Simulation summary

At the r2SCAN+rVV10 with HSE06 band edges level, the columbite-type MgNb$_2$O$_6$(100)/columbite-type CaNb$_2$O$_6$(100) interface shows a VBM of the film relative to the substrate of 0.000414 eV and a CBM of the film relative to the substrate of -0.102 eV.
At the r2SCAN+rVV10 with HSE06 band edges level, the cubic Si(111)/GaSe(0001) (P6$_3$/mmc) interface shows a VBM of the film relative to the substrate of 0.408 eV and a CBM of the film relative to the substrate of -0.270 eV. Measurements on the interface of Si with GaSe find a valence band offset of 0.74 eV (in size) and a conduction band offset of 0.2 eV (in size, amorphous Si on cleaved GaSe, photoemission).
According to r2SCAN+rVV10 with HSE06 band edges, Fm-3m SrS(100) on P4/nmm BaHfN2(001), fit 2 has a VBM of the film relative to the substrate of -2.06 eV and a CBM of the film relative to the substrate of -0.786 eV.
At the r2SCAN+rVV10 with HSE06 band edges level, P21/c Ca3WO6(010) on P21/c La2Si2O7(011) shows a VBM of the film relative to the substrate of 0.576 eV and a CBM of the film relative to the substrate of -1.75 eV.
At the r2SCAN+rVV10 with HSE06 band edges level, P4/nmm LaOBr(001) on Fd-3m Si(100) shows a VBM of the film relative to the substrate of -2.99 eV and a CBM of the film relative to the substrate of 0.917 eV.
At the r2SCAN+rVV10 with HSE06 band edges level, the cubic LiCl(100)/B1 MgO(100) interface shows a VBM of the film relative to the substrate of -1.04 eV and a CBM of the film relative to the substrate of 0.156 eV.
According to r2SCAN+rVV10 with HSE06 band edges, the hexagonal BeO(10$\bar{1}$0)/orthorhombic BaCO$_3$(100) interface has a VBM of the film relative to the substrate of -1.04 eV and a CBM of the film relative to the substrate of 2.29 eV.
At the r2SCAN+rVV10 with HSE06 band edges level, P-3m1 SnS2(0001) on Pa-3 MgSe2(110) shows a VBM of the film relative to the substrate of -1.18 eV and a CBM of the film relative to the substrate of -1.56 eV.
According to r2SCAN+rVV10 with HSE06 band edges, the cubic CaS(100)/cubic RuTe$_2$(100) interface has a VBM of the film relative to the substrate of -0.104 eV and a CBM of the film relative to the substrate of 2.59 eV.
According to r2SCAN+rVV10 with HSE06 band edges, the cubic CaF$_2$(111)/orthorhombic SrV$_2$O$_6$(001) interface has a VBM of the film relative to the substrate of -2.07 eV and a CBM of the film relative to the substrate of 3.22 eV.
At the r2SCAN+rVV10 with HSE06 band edges level, Fm-3m NaCl(100) on P-4m2 Si3Ge(110) [diamond structure (100)] shows a VBM of the film relative to the substrate of -2.62 eV and a CBM of the film relative to the substrate of 3.24 eV.
According to r2SCAN+rVV10 with HSE06 band edges, I222 Ag2BaSnSe4(001) on Pmc21 ScAlN2(110) [wurtzite (10-10)] has a VBM of the film relative to the substrate of 1.40 eV and a CBM of the film relative to the substrate of -1.94 eV.